Computed values

Crystal, Case, Theory, Remark, Result
amorphous SiO2 with 4.1 OH per 100 Å² of surface, "reaction O-H* + MoOF4 → O-MoOF3* + HF, 10 Pa gas pressure, 1.45 nm² cell", transition-state theory on r2SCAN+rVV10, not checked against measurements; one patch of a glass that a learned potential made; the slab has a lower form, "E_a,des of the gaseous product at 250 °C (Arrhenius) 0.24 eV; base-10 logarithm of the Arrhenius A factor for release of the gaseous product from the surface, in s⁻¹, at 250 °C 15.3; common logarithm of k_des in s⁻¹ for the volatile product at 250 °C 12.9"
amorphous form of InGaZnO4, "O atom (bonded to 1 In and 2 Ga; to 1 In, 2 Ga and 1 Zn without the defect; 2.85 Å from the defect) at an O vacancy holding one H (charge -1; as H on metal; the missing O was bonded to 1 In, 1 Ga and 2 Zn; nearest metals Ga at 2.0 Å, In at 2.1 Å, Zn at 2.3 Å, Zn at 2.4 Å and In at 3.6 Å)", r²SCAN, "not checked against measurements; a learned potential made the glass; it may ionize in a larger cell; metals trap two of the electrons, and in HSE06 such forms are almost never as stable as charge +1; without the cell's charged background, about 0.2 eV higher per unit of positive charge; with the core hole its sign may differ", O 1s XPS binding energy shift (initial-state approximation) referenced to the mean of all O sites in the defect-free film 0.15 eV; defect-induced initial-state shift in the O 1s binding energy of the same atom -0.25 eV